At the r2SCAN meta-GGA level, an O atom (bonded to 2 In, 1 Ga and 1 Zn; 3.42 Å from the defect) at an O vacancy holding one H (charge -1; as H on metal; the missing O was bonded to 1 In, 1 Ga and 1 Zn; nearest metals In at 1.8 Å, Zn at 1.9 Å, Ga at 2.1 Å, In at 2.7 Å and In at 3.5 Å) in non-crystalline InGaZnO4 (remark: not checked against measurements; a learned potential made the glass; it may ionize in a larger cell; metals trap two of the electrons, and in HSE06 such forms are almost never as stable as charge +1; without the cell's charged background, about 0.2 eV higher per unit of positive charge; with the core hole its sign may differ) shows an initial-state ΔBE(O 1s) vs. the O mean in the defect-free film of 0.59 eV and an O 1s BE shift (initial state only, same atom, defective minus pristine) of -0.01 eV.